Computed values

Cd1 Ru1 Y4 (F-43m, #216)
functional: DFT (r2SCAN)
V_zz(Ru): 7.27 ×10²¹ V/m²
EFG asymmetry parameter η at the Ru site: 0.00
absolute value of the nuclear quadrupole coupling constant of ruthenium: 80.8 MHz
position of the highest-frequency peak in the ruthenium NQR spectrum: 24.3 MHz
V_zz(Cd): -0.48 ×10²¹ V/m²
EFG asymmetry parameter η at the Cd site: 0.00